Simulation summary

crystal	space group	case	theory	remark	result
pristine (010) facet of Pnma NiSi (smallest lattice constant b)	-	surface Si atom (bonded to 4 Ni and Si, and to Zr of the adsorbate; 0.2 Å above the adsorbate-free surface's top heavy atom) beside intact adsorbed Zr(NMe2)4, 0.44 nm⁻² coverage	RPBE ΔSCF on r²SCAN+rVV10 geometries	its lab check passed, but had no case like this; the thin slab distorts; the surface is metastable, as it has a lower form; partly dissociated, with a bond stretched by over 18%	Si 2p3/2 core-level binding energy relative to E$_F$ (calibrated against one experimental peak) 98.78 eV; silicon 2p3/2 core-electron binding energy shift (ΔCEBE) from the same level in the substrate -0.89 eV
clean C54-TiSi$_2$(001)	-	Si atom (bonded to H and 3 N) of intact adsorbed SiH(NMe2)3, 0.64 nm⁻² coverage	RPBE ΔSCF on r²SCAN+rVV10 geometries	not checked against measurements; the thin slab distorts; the surface is metastable, as it has a lower form; the hole is probably overscreened in this small cell	core-level Si 2p3/2 binding-energy shift (relative to Si bonded to H and 3 N in gaseous SiH(NMe2)3, after adding the adsorbate-free surface's work function) -0.46 eV
alpha-Al2O3	R-3c	C on O's site next to Ga on Al's site, charge +3, spin 1/2, about C1 symmetry	HSE06	-	total spin-up minus spin-down population of the Al atoms 0.07 electrons; total spin-up minus spin-down population of the C atoms 0.59 electrons; total spin-up minus spin-down population of the Ga atoms 0.03 electrons; total spin-up minus spin-down population of the O atoms 0.31 electrons
gaseous TeMe(NiPr2)	-	name: (diisopropylamido)(methyl)tellurium	G0W0@ωB97X-D3(BJ)//ωB97X-D3(BJ)	not checked against measurements	ionization energy of occupied level 14, counted from the highest, degenerate levels grouped 16.2 eV; ionization energy of occupied level 15, counted from the highest, degenerate levels grouped 17.2 eV; ionization energy of occupied level 16, counted from the highest, degenerate levels grouped 19.3 eV; ionization energy of occupied level 17, counted from the highest, degenerate levels grouped 19.7 eV; ionization energy of occupied level 18, counted from the highest, degenerate levels grouped 22.2 eV; ionization energy of occupied level 19, counted from the highest, degenerate levels grouped 22.6 eV
anatase TiO$_2$(001) hydroxylated to 4.7 terminal OH groups/nm²	-	surface Ti atom (bonded to 4 O, and to O of the adsorbate; 1.5 Å below the adsorbate-free surface's top heavy atom) beside reacted MeCHO (turned into C2H5O2 (with OH from the slab, on Ti)), 0.78 nm⁻² coverage	HSE06 ΔSCF on r²SCAN+rVV10 geometries	the real surface's full reconstruction is left out; other products may be lower; less sure for a transition metal in a compound	titanium 2p3/2 core-electron binding energy shift (ΔCEBE) from the same level in the substrate -0.50 eV
monoclinic gallium sesquioxide	-	complex formed by a lithium substitutional on gallium and the hydrogen interstitial (Li$_{Ga}$–H$_{i}$), charge +1, spin 1, on the Ga site with 4 O at a mean 1.84 Å, about Cs symmetry, nucleus: Ga with 4 O at 1.83 to 1.86 Å, 3.26 Å from the atom with the most spin, mean of 2 alike	PBEsol on HSE06 geometries	-	⁶⁹Ga quadrupolar coupling constant C$_Q$ 17.6 MHz; integrated spin magnetization in the atom's Voronoi volume -0.001 electrons
step with initial state cyclo[CCHCHCHCHCH]* and final state CHCHCHCHCCH* on Cu (111)	-	-	rev-vdW-DF2	not checked against measurements	reaction energy for separately adsorbed reactants and products 1.66 eV
diamond (carbon)	-	complex formed by an aluminum substitutional and a lattice vacancy (Al$_{C}$–V$_{C}$), charge -2, spin 1/2, about C2h symmetry, nucleus: Al with 6 C at 2.00 to 2.02 Å, part of the defect, 2.02 Å from the atom with the most spin	PBEsol on HSE06 geometries	not a gapped ground state in this method	²⁷Al nuclear quadrupole coupling constant (NQCC) -2.80 MHz; integrated spin magnetization in the atom's Voronoi volume 0.037 electrons